Crystal & Space group & Case & Functional & Remark & Result \\
\hline
MoPdP2 & P6_3/mmc & - & r2SCAN+rVV10 & - & density of states within about 0.4 eV of the Fermi level 0.311 states/eV per atom \\
Pd14CrTe & P4/mmm & neutral Te_Pd center (site 3 of 5), 32-atom supercell & r²SCAN & - & density of states within about 0.4 eV of the Fermi level 1.008 states/eV per atom; spin polarisation near the Fermi level 18.02 %; largest spin moment on one atom 3.523 μB \\
Ga4V2Sc & I4/mmm & - & r2SCAN+D3(BJ)-ATM & - & density of states within about 0.4 eV of the Fermi level 0.499 states/eV per atom \\
Ir3Cr & P6_3/mmc & neutral V_Ir center, 24-atom supercell & r2SCAN+rVV10 & - & density of states within about 0.4 eV of the Fermi level 0.788 states/eV per atom; spin polarisation near the Fermi level 26.34 %; net spin moment of the cell 7.923 μB; largest spin moment on one atom 2.454 μB \\
NiPt2Hf & P4/mmm & Fe_Hf center, substituted fraction x = 1/8 & r²SCAN & - & density of states within about 0.4 eV of the Fermi level 0.345 states/eV per atom; spin polarisation near the Fermi level -28.86 %; net spin moment of the cell 4.91 μB; largest spin moment on one atom 3.650 μB \\
Bi2SrS6 & P-31m & - & PBEsol & - & density of states within about 0.4 eV of the Fermi level 0.637 states/eV per atom \\
Ir2SnPb & Amm2 & - & optB86b-vdW & - & density of states within about 0.4 eV of the Fermi level 0.481 states/eV per atom \\
ordered Sn0.2Ge0.8 & C2/m & In_Sn center, substituted fraction x = 1/6 & r²SCAN & - & density of states within about 0.4 eV of the Fermi level 0.098 states/eV per atom \\
InIr2Mg & Fm-3m & neutral V_In center, 32-atom supercell & PBEsol & - & density of states within about 0.4 eV of the Fermi level 0.646 states/eV per atom \\
ScTeS & Cmcm & neutral V_Sc center, 36-atom supercell & optPBE-vdW & - & density of states within about 0.4 eV of the Fermi level 0.257 states/eV per atom \\
AuPd2 & I4/mmm & Zr_Au center, substituted fraction x = 1/9 & HSE06 & - & density of states within about 0.4 eV of the Fermi level 0.612 states/eV per atom \\
Ag4LaMg2Ca & R-3m & neutral Mg_La center, 32-atom supercell & HISS & - & density of states within about 0.4 eV of the Fermi level 0.437 states/eV per atom \\
Ta3Ti5C4 & Cm & neutral V_C center (next to 1 Ta and 5 Ti), 24-atom supercell & r²SCAN & - & density of states within about 0.4 eV of the Fermi level 0.684 states/eV per atom \\
Sn3Au8Ca3 & P-1 & - & HSE06 & - & density of states within about 0.4 eV of the Fermi level 0.320 states/eV per atom \\
CuNi4Co3 & P2/m & - & PBEsol & - & density of states within about 0.4 eV of the Fermi level 1.268 states/eV per atom; spin polarisation near the Fermi level -64.34 %; largest spin moment on one atom 1.652 μB \\
Sn5In4 & I4/mmm & Pb_Sn center (next to 8 In and 4 Sn), substituted fraction x = 1/15 & vdW-DF-cx & doubtful & density of states within about 0.4 eV of the Fermi level 0.450 states/eV per atom \\
CuAgSrGe2 & I-4m2 & neutral Ag_i center, 25-atom supercell & r²SCAN & - & density of states within about 0.4 eV of the Fermi level 0.295 states/eV per atom \\
Au4GeSb3 & Pm-3m & Ni substituting for Au (next to 6 Sb), 1 in 16 & r²SCAN & - & density of states within about 0.4 eV of the Fermi level 0.403 states/eV per atom \\
Zn8NbZr2Hf & Cm & neutral Zn_Zr center (next to 1 Hf, 12 Zn and 3 Zr), 36-atom supercell & r2SCAN+SOC & - & density of states within about 0.4 eV of the Fermi level 0.738 states/eV per atom \\
Cd3Gd & P6_3/mmc & - & HSE06 & - & density of states within about 0.4 eV of the Fermi level 0.443 states/eV per atom; spin polarisation near the Fermi level -8.38 %; largest spin moment on one atom 7.257 μB \\
Au3MnLa2Ge4 & P-4m2 & neutral Au_Ge center (site 2 of 3), 30-atom supercell & HSE06 & - & density of states within about 0.4 eV of the Fermi level 0.264 states/eV per atom; spin polarisation near the Fermi level 9.16 %; net spin moment of the cell 12.93 μB; largest spin moment on one atom 4.318 μB \\
Ba3YNb2O9 & P-3m1 & neutral Ba vacancy (site 1 of 2), 30-atom cell & PBEsol & - & density of states within about 0.4 eV of the Fermi level 0.000 states/eV per atom \\
RhPdSrGe2 & P4/nmm & neutral N_i center, 30-atom supercell & r²SCAN & - & density of states within about 0.4 eV of the Fermi level 0.368 states/eV per atom \\
Al6Ga2N7P & P3m1 & Zn_Ga center (next to 1 N), x_Zn = 12.5% & HSE06 & - & density of states within about 0.4 eV of the Fermi level 0.033 states/eV per atom \\